Calculated properties

Ni₃Ga₂Al (P6/mmm) / r²SCAN / ΔE_f -0.43 eV atom⁻¹
BaLa₅Sb₂Te₄ (P4/mmm) / r2SCAN+rVV10 / ΔE_f -1.78 eV atom⁻¹
Pt₃Tl₂ (P6₃/mmc) / r²SCAN / ΔE_f 0.03 eV atom⁻¹
Na₇GdBe₈GaO₄(AsO₄)₇ (C2) / r²SCAN / ΔE_f -2.16 eV atom⁻¹